At the rev-vdW-DF2 level, a 2D form of Mo<sub>2</sub>S<sub>3</sub>Te (remark: doubtful) shows an electron affinity of 4.81 eV.
At the WC level, Mo substituting for Cu in Cu3N (Pm-3m) (1 in 24) (remark: doubtful: it includes the strain energy of another functional's geometry) shows a ΔE<sub>sub</sub> of 1.98 eV.
At the HISS level, the (010) surface of Ti2TaAl3 (Cmmm) (5.9 Å film) (remark: doubtful: it includes the strain energy of another functional's geometry) shows a surface energy γ of 1.99 J/m2.
According to rev-vdW-DF2, the (11-20) surface plane of BaPdAgZn (#160) (11.2 Å film) has a calculated electronic band gap of 0.00 eV.
According to r2SCAN-L, a neutral Ag-on-Pt antisite (next to 5 Ag and 7 Pt) in Pt7Ag5 (P2/m) (24-atom cell) has a D(E) averaged from about 0.4 eV below to about 0.4 eV above E<sub>F</sub> of 0.751 states/eV per atom.
At the DFT-r2SCAN level, an I<sub>Se</sub> center in a sheet of Ga<sub>2</sub>SeS (1 in 8) (remark: doubtful) shows an electron affinity of 4.08 eV.
According to PET-OMat-S (machine-learned potential), the (100) surface plane of W<sub>2</sub>RuPt (#139) (5.8 Å film) has a surface energy γ of 3.17 J/m2.
At the DFT-r2SCAN level, Sc3Sn2Si3 (P-62m) (remark: doubtful: the cell and its end members may not have kept one structure) shows a mixing enthalpy with respect to P-62m Sc<sub>3</sub>Si<sub>5</sub> and P-62m Sc<sub>3</sub>Sn<sub>5</sub> of 103.1 meV atom⁻¹.
At the DFT-HSE06 level, the (11-20) surface plane of SrMgSe<sub>2</sub> (#166) (10.3 Å film) shows a surface energy γ of 0.66 J/m2.
According to TM, LiCu2AgZrSe4 (P-42m) has a cell volume per atom of 22.3 Å³/atom.
According to WC, the (010) surface plane of Ba<sub>4</sub>TeI<sub>4</sub> (#12) (7.3 Å film) has a workfunction of 1.51 eV.
At the r2SCAN+rVV10 level, Ga substituting for Nb in NbO (Pm-3m) (1 in 12) shows a D(E) averaged from about 0.4 eV below to about 0.4 eV above E<sub>F</sub> of 0.314 states/eV per atom.